| compound | space group | functional | result |
|---|---|---|---|
| monoclinic BeNa<sub>2</sub>GeO<sub>4</sub> | P2<sub>1</sub>/c, no. 14 | r2SCAN meta-GGA | formation energy relative to the convex hull 0.0 meV/atom; cohesive energy 4.86 eV/atom; density 3.50 g cm⁻³ |
| monoclinic WNiLaNaO<sub>6</sub> | P2<sub>1</sub>/m, no. 11 | r2SCAN+U | formation energy relative to the convex hull 0.0 meV/atom; density 6.97 g cm⁻³ |
| SrPdTeO6 | P312 | r2SCAN meta-GGA | formation energy relative to the convex hull 0.0 meV/atom; cohesive energy 4.32 eV/atom; density 5.47 g cm⁻³; spin-orbit-corrected formation energy per atom -1.517 eV/atom |
| MgMnGa4Se8 | P-4 | r2SCAN+rVV10 | formation energy relative to the convex hull 0.0 meV/atom; cohesive energy 3.63 eV/atom; density 4.72 g cm⁻³ |